First-principles data

Mo3S4Te4W (space group Pm, monoclinic)
functional: PBE+D3(BJ)
density of states within about 0.4 eV of the Fermi level: 0.354 states/eV per atom

Ge5S4Se6 (space group P-3m1, trigonal)
functional: r²SCAN
density of states within about 0.4 eV of the Fermi level: 0.169 states/eV per atom